formula & space group & theory & result \\
\hline
TbNiGe & Pnma & DFT (r2SCAN) & least Grüneisen parameter of a zone-centre line above 50 cm⁻¹ 0.28; highest zone-centre line's Grüneisen parameter 1.70; highest zone-centre line's slope with pressure 3.59 cm⁻¹ per GPa; highest vibration at Γ, without the longitudinal shift 233 cm⁻¹; highest Raman-active line's slope with pressure 3.59 cm⁻¹ per GPa; bulk modulus under hydrostatic pressure 111 GPa \\
Tc2Si & I4/mmm & DFT (r2SCAN) & least Grüneisen parameter of a zone-centre line above 50 cm⁻¹ 1.89; highest zone-centre line's Grüneisen parameter 2.22; highest zone-centre line's slope with pressure 2.56 cm⁻¹ per GPa; highest vibration at Γ, without the longitudinal shift 340 cm⁻¹; highest Raman-active line's slope with pressure 1.91 cm⁻¹ per GPa; bulk modulus under hydrostatic pressure 296 GPa \\
Sr3Tm2Ge3O12 & Ia-3d & DFT (r2SCAN) & least Grüneisen parameter of a zone-centre line above 50 cm⁻¹ 0.43; highest zone-centre line's Grüneisen parameter 0.77; highest zone-centre line's slope with pressure 5.12 cm⁻¹ per GPa; highest vibration at Γ, without the longitudinal shift 795 cm⁻¹; slope with pressure of the highest Raman-active line 5.12 cm⁻¹ per GPa; bulk modulus under hydrostatic pressure 119 GPa \\
chalcopyrite CuGaTe2 & - & DFT (r2SCAN) & least Grüneisen parameter of a zone-centre line above 50 cm⁻¹ -1.07; highest zone-centre line's Grüneisen parameter 1.43; highest zone-centre line's slope with pressure 5.30 cm⁻¹ per GPa; highest vibration at Γ, without the longitudinal shift 205 cm⁻¹; slope with pressure of the highest Raman-active line 5.30 cm⁻¹ per GPa; bulk modulus under hydrostatic pressure 55 GPa \\
Sc2Rh3Ge5 & Cmc2_1 & DFT (r2SCAN) & least Grüneisen parameter of a zone-centre line above 50 cm⁻¹ 0.36; highest zone-centre line's Grüneisen parameter 1.60; highest zone-centre line's slope with pressure 3.23 cm⁻¹ per GPa; highest vibration at Γ, without the longitudinal shift 281 cm⁻¹; highest Raman-active line's slope with pressure 3.23 cm⁻¹ per GPa; bulk modulus under hydrostatic pressure 139 GPa \\
PrRhGe3 & I4mm & DFT (r2SCAN) & least Grüneisen parameter of a zone-centre line above 50 cm⁻¹ 0.67; highest zone-centre line's Grüneisen parameter 1.64; highest zone-centre line's slope with pressure 3.97 cm⁻¹ per GPa; highest vibration at Γ, without the longitudinal shift 260 cm⁻¹; highest Raman-active line's slope with pressure 3.97 cm⁻¹ per GPa; bulk modulus under hydrostatic pressure 108 GPa \\
ScNiGe & Pnma & DFT (r2SCAN) & least Grüneisen parameter of a zone-centre line above 50 cm⁻¹ 0.62; highest zone-centre line's Grüneisen parameter 1.80; highest zone-centre line's slope with pressure 3.96 cm⁻¹ per GPa; highest vibration at Γ, without the longitudinal shift 289 cm⁻¹; highest Raman-active line's slope with pressure 3.96 cm⁻¹ per GPa; bulk modulus under hydrostatic pressure 132 GPa \\
yavapaiite-type BaHf(PO4)2 & - & DFT (r2SCAN) & least Grüneisen parameter of a zone-centre line above 50 cm⁻¹ -3.45; highest zone-centre line's Grüneisen parameter 0.19; highest zone-centre line's slope with pressure 4.13 cm⁻¹ per GPa; highest vibration at Γ, without the longitudinal shift 1201 cm⁻¹; slope with pressure of the highest Raman-active line 4.13 cm⁻¹ per GPa; bulk modulus under hydrostatic pressure 54 GPa \\